compound	system	functional	remark	result
cubic GaAs	defect pair of antisite As on the Ga sublattice and antisite Ga on the As sublattice, charge +1, spin 1/2, about Cs symmetry, nucleus: As with 3 As at 2.47 Å and 1 Ga at 2.52 Å, part of the defect, 2.52 Å from the atom with the most spin	HSE	probably depends on the cell's size; sensitive to the k-mesh	quadrupole coupling eQVzz/h of ⁷⁵As -121 MHz; field-gradient asymmetry η 0.06; net spin on the atom (in its Voronoi cell) 0.004 electrons; net s spin on the atom (in its PAW sphere) -0.002 electrons; net p spin on the atom (in its PAW sphere) -0.005 electrons; net d spin on the atom (in its PAW sphere) 0.002 electrons
alpha-GaN	defect pair of an As dopant on a N site and an As dopant on a N site, charge +1, spin 1/2, about Cs symmetry, nucleus: As with 4 Ga at 2.28 to 2.34 Å, part of the defect and with the most spin, mean of 2 alike	PBEsol on HSE06 geometries	-	quadrupole coupling eQVzz/h of ⁷⁵As 124 MHz; net spin on the atom (in its Voronoi cell) 0.239 electrons
4H-SiC	defect pair of an As dopant on a Si site and a Cl dopant on a C site, 4H polytype, charge -1, spin 1/2, on the hexagonal site of C and the hexagonal site of Si, about C1 symmetry, nucleus: As with 3 C at 1.91 Å and 3 Si at 2.52 to 2.53 Å, part of the defect, 4.18 Å from the atom with the most spin	DD-PBE0 on HSE06 geometries	-	quadrupole coupling eQVzz/h of ⁷⁵As -197 MHz; net spin on the atom (in its Voronoi cell) 0.000 electrons